Simulation summary

With DFT-r2SCAN, we obtain for Zn at the Σ9 (114)[1-10] symmetric tilt grain boundary in bcc Mo (1.19 solute atoms per nm²) (remark: this method missed its lab check) a min. E_seg, E(most stable segregation site) − E(most stable site in bulk Mo) of -0.73 eV.